r2SCAN+rVV10 with HSE06 band edges predicts that the manganese titanate (01-12) (R-3)/silica(10-10) (P3$_2$21) heterojunction has a valence band discontinuity ΔE$_v$ (positive if higher in MnTiO$_3$) of 2.63 eV and a conduction band discontinuity ΔE$_c$ (positive if higher in MnTiO$_3$) of -1.87 eV.